Calculations on the F-decorated V_O near the interface of Al-doped HfO$_2$/SiO$_2$ on Si(001) (0.5 Å into the amorphous SiO2 from interface 2, the first interface of SiO2 with HfO2) with HSE06 hybrid DFT (remark: one site in one model; includes a wider rearrangement of the stack; not checked against measurements) yield a binding energy (positive if bound) relative to interstitial F 1.5 Å into the amorphous SiO2 (Fermi level at the VBM of Si) of 1.94 eV.